Compound, Symmetry, Method, Result, observed
Ba2CdWO6, C2/m, HSE06, calculated VBM–CBM gap 4.7 eV, -
Al(N3)Cl2, C2/m, r²SCAN+rVV10, theoretical density 2.34 g/cm3; energy above the convex hull of competing phases 297 meV atom⁻¹; cohesive energy 4.19 eV per atom, -
PdSn4, Ccce, r2SCAN, calculated VBM–CBM gap 0.0 eV, -
BaSrPdO3, Imm2, r2SCAN, formation energy from the elements -2.2 eV per atom, -
NaCo(CO3)2, P-31c, HSE06, calculated smallest direct gap 4.28 eV, -
Ca2PdCu2Zn4, C2/m, PET-OMat, thermal pressure coefficient at 300 K from a machine-learning potential 4.05 MPa/K, -
Mn3B4, Immm, r2SCAN, maximum magnetic moment on an individual atom 2.45 μB; saturation magnetic polarisation Js 1.44 T; modulus of the electron spin polarization P(EF) 14 %; energy of the lowest non-ferromagnetic order relative to the ferromagnetic state 34.4 meV per magnetic atom, "ordered moment = 2.92 μB (orthorhombic, for Mn, 4.2 K, Mn I site)"
WNiP2, P63/mmc, PBEsol, electron-phonon resistivity at 300 K 21 μΩ-cm, -